Simulation summary

Q: What does r2SCAN+rVV10 give for a free-standing (001) film of 4 cation layers cut from monoclinic (P21/c) Hf0.5Zr0.5O2 (Hf and Zr in alternate planes, with 2 × (O replaced by 2 F) on each face per 27 Å² cell) (remark: not checked against measurements)?
A: The mean bond length of F bound to 1 cation (at the face with the lower vacuum level) is 1.89 Å, the mean Bader charge of F bound to 1 cation (at the face with the lower vacuum level) is -0.65 e, the mean bond length of F bound to 2 cations (at the face with the lower vacuum level) is 2.09 Å, the mean Bader charge of F bound to 2 cations (at the face with the lower vacuum level) is -0.74 e, the mean bond length of O bound to 3 cations (at the face with the lower vacuum level) is 2.10 Å and the mean Bader charge of O bound to 3 cations (at the face with the lower vacuum level) is -1.30 e.

Q: What does ωB97M-V/SMD//B3LYP-D4 give for the intermediate in the aqueous cleavage of the Si-C bond of Si(CH2SiH3)(OH)2-CH2SiH3 (a cluster model of SiC or SiCO) by water (helped by H2PO4⁻) (3 further explicit waters, etchant at 1 mol/L, dissociative path; at this point: with the bond broken and nothing in its place)?
A: The intrinsic atomic orbital charge on the central Si is 1.73 e and the intrinsic atomic orbital charge on the leaving C is -0.89 e.

Task: estimate the optB88-vdW//r2SCAN+rVV10 result for the reaction O-H* + Hf(OiPr)4 → O-Hf(OiPr)3* + iPrOH (Hf(OiPr)4 = tetraisopropoxohafnium) at a full inhibitor layer of acetic acid (bound by AcOH + OH* → C2H3O2* + H2O; 3.4 per nm²) on amorphous SiO2 with 4.1×10¹⁴ OH/cm² (slab cell with a surface area of 1.45 nm²) (remark: not checked against measurements; from a constrained structure, not a true saddle; one patch of a glass that a learned potential made; the slab has a lower form; the true top may be higher).
Answer: transition-state energy (relative to the separated reactants) -1.00 eV, activation barrier (from the adsorbed state) 0.94 eV and shift of the transition-state energy by the inhibitor (inhibited less uninhibited surface, each at its best site) 0.60 eV

Task: estimate the r2SCAN+rVV10 result for P42/nmc tetragonal Hf0.5Zr0.5O2, Y on 18.8% of cation sites, compensating O vacancies on 4.69% of O sites (fully relaxed Hf13Zr13Y6O61 supercell, one special quasi-random structure) (remark: the tetragonal cell is distorted, and is tetragonal only on average; nearer to cubic than to tetragonal).
Answer: mean Born effective charge of Y 3.95 e, mean Born effective charge of Hf 5.23 e, mean Born effective charge of Zr 5.33 e and mean Born effective charge of O -2.64 e

Q: What does r2SCAN on r2SCAN+rVV10 geometries give for the reaction Si-O + H2O → Si-OH + H-O of one molecule with one Si-O bond in Hf2Si2O5N2 in the amorphous state (lowest of all such bonds tested) (remark: the same calculation in r2SCAN+rVV10 missed its lab check on reaction energies; a learned potential made the glass; the search is unsure in glasses with a metal; includes a lasting rearrangement of the glass)?
A: The reaction energy (from the free gas and the empty glass, negative if favourable) is -0.87 eV.

Task: estimate the r2SCAN+rVV10 result for a shorted capacitor of wurtzite AlN (0001) between N-ended HfN(111) electrodes (8 cation planes thick, rock-salt HfN strained to fit the film, abrupt single-domain model, planes counted from the interface that the polarization points away from) (remark: not checked against measurements).
Answer: density of states at the Fermi level in cation plane 7 0.00061 per eV per cation and density of states at the Fermi level in cation plane 8 0.0055 per eV per cation

Task: estimate the a collision-limit estimate on ωB97M-V//PBE0-D3(BJ) result for the gas-phase reaction CoCl2(thf) → CoCl2 + THF (thf: tetrahydrofuran) (remark: not checked against measurements).
Answer: log10 of an upper bound on the high-pressure rate constant in s⁻¹ (200 °C) 7.2, log10 of an upper bound on the high-pressure rate constant in s⁻¹ (300 °C) 9.0 and log10 of an upper bound on the high-pressure rate constant in s⁻¹ (400 °C) 10.2

Task: estimate the r2SCAN+rVV10 result for orthorhombic Pca2_1 HfO2 with La and Y on 6.25% and 6.25% of the cation sites and compensating V_O on 3.12% of the O sites (fully relaxed Hf28La2Y2O62 supercell, one special quasi-random structure) (remark: not checked against measurements).
Answer: lattice constant a 5.240 Å, lattice constant b 5.086 Å and lattice constant c 5.128 Å

Task: estimate the r²SCAN result for a Ga atom (with a share of the trapped electrons; neighbours O at 1.89, 1.98 and 2.05 Å; nearest metal Ga at 2.48 Å; 1.66 Å from the defect) at an O vacancy holding one H (charge -1; as H on metal; the missing O was bonded to 3 Ga; nearest metals Ga at 1.5 Å, Ga at 1.7 Å, Ga at 2.1 Å, Ga at 3.2 Å and Ga at 3.4 Å) in amorphous ternary oxide containing gallium and zinc in a mole ratio of 5 to 1 (remark: such values missed their lab check; a learned potential made the glass; metals trap two of the electrons, and in HSE06 such forms are almost never as stable as charge +1).
Answer: quadrupole coupling C_Q of ⁷¹Ga -37.1 MHz and field-gradient asymmetry η 0.38

Q: What does RPBE//PBE0-D3(BJ) give for the gas-phase reaction Al(C2H5)2(dmap) → Al(CH3N(CH2)CH2CH(CH3)O)(C2H5) + C2H6 (dmap: 1-dimethylamino-2-propoxide) (remark: the same calculation in ωB97M-V missed its lab check on main-group barriers)?
A: The activation enthalpy at 298 K (one step) is 196.9 kJ/mol.

Task: estimate the r2SCAN+rVV10 result for Cs adatom on a free-standing h-BN monolayer with a 21.8° 5-7 grain boundary with B-B bonds (as adsorbed, bottom-side approach).
Answer: Bader charge of Cs 0.82 e, Hirshfeld moment of Cs 0.11 μB, net spin moment 1 μB, shortest Cs-B distance 3.04 Å and shortest Cs-N distance 3.26 Å

Q: What does harmonic transition-state theory on rev-vdW-DF2 give for CH3C(O)CC(CH2)O* → CH3C(O)CC(CH)O* + H* on Mo(110) (remark: this method missed its lab check on barriers)?
A: The log10 of the forward rate constant in s⁻¹ (200 °C) is 5.2, the log10 of the forward rate constant in s⁻¹ (300 °C) is 6.5, the log10 of the forward rate constant in s⁻¹ (400 °C) is 7.4 and the log10 of the backward rate constant in s⁻¹ (300 °C, per site at unit coverages) is 3.7.